## gas-phase dissociative electron attachment e⁻ + SnCl3(OSiMe3) → SnCl2(OSiMe3)⁻ + Cl
r2SCAN-D4//ωB97X-D3(BJ) results
remark: not checked against measurements
thermochemical threshold energy at 0 K: -0.27 eV

## gas-phase dissociative electron attachment e⁻ + GeHEt → GeEt + H⁻
ωB97M-V//ωB97X-D3(BJ) results
remark: not checked against measurements
thermochemical threshold energy at 0 K: 2.14 eV

## gas-phase ion-pair formation e⁻ + Ru(PhEt)(dmbd) → Ru(dmbd)⁻ + PhEt⁺ + e⁻, PhEt: ethylbenzene, dmbd: 2,3-dimethylbutadiene
r2SCAN-D4//ωB97X-D3(BJ) results
remark: not checked against measurements
thermochemical threshold energy at 0 K: 11.16 eV

## loss of H⁻ from AlHI2 on gas-phase electron attachment to leave neutral AlI2
CCSD(T)//ωB97X-D3(BJ) results
remark: not checked against measurements
thermochemical threshold energy at 0 K: 2.69 eV